Task: estimate the LDA result for a sheet of WMoSe4 [Pmma] (2 layers) (remark: doubtful).
Answer: conduction-band effective mass 0.70 m_e

Task: estimate the GLLB-SC result for a 2D slab of HfPtS2Se2 [Pm, no. 6] (2 layers).
Answer: conduction-band effective mass 0.44 m_e

Task: estimate the LAK result for Ag4AlGa3O8 [R-3m, no. 166].
Answer: conduction-band effective mass 0.40 m_e

Task: estimate the r²SCAN result for SrCaPCl [P4/mmm, no. 123].
Answer: conduction-band effective mass 0.25 m_e

Q: What does LDA give for SrCaSn2O6 [Fm-3m]?
A: The conduction-band effective mass is 0.23 m_e.

Q: What does rSCAN give for NaTaO3 [R-3, no. 148]?
A: The conduction-band effective mass is 2.24 m_e.

Q: What does r²SCAN give for In2Sc3N5 [C2/m, no. 12]?
A: The conduction-band effective mass is 0.53 m_e.

Task: estimate the GGA-PBEsol result for HgIn2Se4 [C2, no. 5].
Answer: conduction-band effective mass 0.07 m_e

Task: estimate the AM05 result for Ga2AlInO6 [Cm].
Answer: conduction-band effective mass 0.24 m_e

Task: estimate the rev-vdW-DF2 result for Mo2SeTe3 [Pmm2, no. 25].
Answer: conduction-band effective mass 0.57 m_e

Task: estimate the GGA-PBE result for Na2TaNbO6 [R3, no. 146].
Answer: conduction-band effective mass 0.73 m_e

Q: What does r²SCAN give for Mg2Zn5CdO8 [P1]?
A: The conduction-band effective mass is 0.24 m_e.

Q: What does rev-vdW-DF2 give for Hf4ZrSe10 [C2/m] (remark: doubtful: the gap is so narrow that the bands may be inverted)?
A: The conduction-band effective mass is 0.43 m_e.

Q: What does r²SCAN+D3(BJ) give for BiSbSe2Te [R3m, no. 160]?
A: The conduction-band effective mass is 0.15 m_e.

Q: What does GGA-PBEsol give for Cs4CdPb3Br12 [Im-3m]?
A: The conduction-band effective mass is 0.28 m_e.

Q: What does GGA-PBEsol give for Cs2NaLiSiO4 [P1, no. 1]?
A: The conduction-band effective mass is 0.42 m_e.